DFT results

formula; case; method; shortest carbon-molybdenum distance [Å]; net Bader charge of the C solute atom [e]; volume of the Voronoi polyhedron around the C solute [Å3]
interstitial C at the asymmetric 61.9° grain boundary (1 -5 5)/(-7 -1 1) (Σ17) in bcc Mo; site ranked 14 of 64 from the most stable by a learned potential, 0.71 solute atoms per nm²; r2SCAN; 2.01; -1.58; 9.6